Computed values

Calculations on Zr2CuGeSi3 in Cmcm, no. 63 with DFT (r2SCAN) yield a volume of 16 Å³/atom.
With r2SCAN, of the electrons alone, at long wavelengths, we obtain for calcium orthogermanate in Pnma, no. 62 a birefringence of 0.048 and a refractive index of 1.735.
Calculations on TaVC in P2/m, no. 10 with r2SCAN+rVV10, for the best-conducting or the mean polarisation (remark: above a zero of ε1 at 0.56 eV that is too damped to count) yield an energy of the lowest plasmon for the best-conducting or the mean polarisation of 22.80 eV.
With Boltzmann equation in r2SCAN, we obtain for Hf2TiO6 in P42/mnm a share of the lattice thermal conductivity that is tunnelling between modes at 300 K by the Boltzmann equation in r2SCAN of 8.00 %, a ratio of the best direction's lattice thermal conductivity to the worst's at 300 K by the Boltzmann equation in r2SCAN of 1.16, a lattice thermal conductivity in its worst direction at 300 K by the Boltzmann equation in r2SCAN of 7.11 W/(m K), a mean width of the phonons, as a share of their frequency, in r2SCAN at 300 K of 3.2 % and a mean lattice thermal conductivity in r2SCAN at 300 K of 7.5 W/(m K).